First-principles data

At the HSE06 hybrid DFT level, a neutral B interstitial in Sr3Ta2O7 (I4/mmm) (24-atom cell) shows a density of states within about 0.4 eV of the Fermi energy of 0.053 states/eV per atom.

At the PBEsol+D3(BJ) level, a neutral Au(Bi) center in AuBiAs (P213, cubic) (24-atom supercell) shows a density of states within about 0.4 eV of the Fermi energy of 0.462 states/eV per atom.

At the AM05 level, a neutral I(Br) center (5-fold site) in Rb2MoBr5I (I4mm, tetragonal) (36-atom supercell) shows a density of states within about 0.4 eV of the Fermi energy of 0.415 states/eV per atom, a spin polarization near the Fermi level of 98.69 %, a total magnetic moment per cell of 7.999 Bohr magnetons and a maximum spin magnetic moment on a single atom of 1.694 Bohr magnetons.

According to LAK, a neutral V(W) center in HfWZn4 (F-43m, cubic) (24-atom supercell) (remark: doubtful: the average over energy may be far from the value at the Fermi level itself, and can even change the other way) has a density of states within about 0.4 eV of the Fermi energy of 0.452 states/eV per atom.

According to GGA-PBEsol, MgLaRu2Ge2 (P4mm) has a density of states within about 0.4 eV of the Fermi energy of 0.447 states/eV per atom.

At the r²SCAN+SOC level, InAlS2 (I4/mcm, tetragonal) shows a density of states within about 0.4 eV of the Fermi energy of 0.083 states/eV per atom.

According to r2SCAN meta-GGA, Sn substituting for Pd (next to 6 Al and 7 Pd) in Pd5Al3 (Pbam) (1 in 20) has a density of states within about 0.4 eV of the Fermi energy of 0.325 states/eV per atom.

At the optPBE-vdW level, a neutral Vac(V) center (site 1 of 2) in V3W5 (P4/mmm, tetragonal) (32-atom supercell) shows a density of states within about 0.4 eV of the Fermi energy of 0.711 states/eV per atom.

At the SOGGA level, Zn substituting for Al (9-fold site) in La3Cu2Al3 (P21/m) (1 in 12) shows a density of states within about 0.4 eV of the Fermi energy of 0.798 states/eV per atom.

According to GGA-PBEsol, a neutral V(Zr) center in Zr2Ir2CoNiAl2 (P-4m2, tetragonal) (32-atom supercell) has a density of states within about 0.4 eV of the Fermi energy of 0.580 states/eV per atom, a spin polarization near the Fermi level of 8.11 % and a maximum spin magnetic moment on a single atom of 0.890 Bohr magnetons.

According to r²SCAN+D3(BJ), a neutral V(Sr) center in Sr6Ga5N (R-3c, rhombohedral) (24-atom supercell) has a density of states within about 0.4 eV of the Fermi energy of 0.345 states/eV per atom.

According to HSE03, TaNb2CN2 (P-6m2, hexagonal) has a density of states within about 0.4 eV of the Fermi energy of 0.291 states/eV per atom.

At the GGA-PBEsol level, an Ag(Ru) center in RuRh4Al5 (P4/mmm, tetragonal) (substituted fraction x = 1/4) shows a density of states within about 0.4 eV of the Fermi energy of 0.265 states/eV per atom.

According to HSE06 hybrid DFT, a neutral V(Ga) center in Sr6RhGa2 (P31m, trigonal) (27-atom supercell) has a density of states within about 0.4 eV of the Fermi energy of 0.591 states/eV per atom.

According to GGA-PBEsol, Ir substituting for Mn in MnCo2Ge (Fm-3m) (25% Ir) has a density of states within about 0.4 eV of the Fermi energy of 0.598 states/eV per atom, a spin polarization near the Fermi level of 1.89 %, a total magnetic moment per cell of 18.61 Bohr magnetons and a maximum spin magnetic moment on a single atom of 3.073 Bohr magnetons.

According to mTASK, Cu substituting for Ni (site 3 of 4) in MnFe2Ni3 (P4/mmm) (16.7% Cu) has a density of states within about 0.4 eV of the Fermi energy of 0.514 states/eV per atom, a spin polarization near the Fermi level of -53.36 %, a total magnetic moment per cell of 22.78 Bohr magnetons and a maximum spin magnetic moment on a single atom of 3.786 Bohr magnetons.